Calculated properties

ScHf8TiN12 (Cm), (001) surface | RPBE | RPBE-calculated hydrogen adsorption energy ΔE_H* -0.54 eV
Ba6Mg19In4 (F-43m) | DFT-r2SCAN | calculated density 3.38 g/cc | energy relative to competing phases 34 meV per atom | energy of cohesion 2.06 eV per atom | total density of states (TDOS) at E_F 0.47 per eV per atom
Rb4Si5O12 (P-4) | r2SCAN+rVV10 | Wulff-averaged surface energy 0.28 J/m^2 | Wulff area fraction of the main facet family 85 % | flatness of the equilibrium crystal shape 1 | elongation of the equilibrium crystal shape 2.89 | Wulff shape sphericity Ψ 0.72 | E_form (5 nm NP) -2.696 eV per atom
CsTlTi2O5 (P21/c) | DFT-r2SCAN | calculated density 5.20 g/cc | energy relative to competing phases 30 meV per atom | energy of cohesion 5.60 eV per atom
KPtVS4 (P42/mnm) | r2SCAN+rVV10 | E_f -0.98 eV per atom
(001)-oriented LaLu(BO3)2 surface (Pmc21) | DFT-r2SCAN | specific surface energy 1.12 J/m^2
CaYAlGeO6 (P21) | DFT-r2SCAN | E_f -3.07 eV per atom
V3AuC2 (R-3m) | DFT-r2SCAN | calculated density 9.18 g/cc | energy relative to competing phases 26 meV per atom | energy of cohesion 5.95 eV per atom | total density of states (TDOS) at E_F 0.44 per eV per atom
HgBeF4 (I41/a) | DFT-HSE06 | theoretical E_g^dir 5.06 eV | theoretical band gap in the presence of spin-orbit coupling 4.63 eV
W2Mo2C3 (Pmn21) | DFT-r2SCAN | theoretical energy band gap 0.00 eV
IrSiTe (C2/c) | r2SCAN+rVV10 | shear modulus μ 96 GPa | modulus of elasticity in tension 237 GPa
Ti3NbTc4 (I4/mmm) | DFT-r2SCAN | V/N 15.1 Å^3/atom